Calculated properties

| compound | space group | system | method | remark | activation energy for Ni-vacancy-mediated diffusion at equilibrium under Ni-rich conditions, referenced to the most stable site [eV] | activation energy for Ni-vacancy-mediated diffusion at equilibrium under Al-rich conditions, referenced to the most stable site [eV] |
|---|---|---|---|---|---|---|
| nickel monoaluminide | Pm-3m | ruthenium impurity atoms dissolved, rich limits set by the pure elements or spontaneous vacancies, ignoring other compounds | PBEsol on r²SCAN geometries | the same calculation in r2SCAN missed its lab check | 4.51 | 3.39 |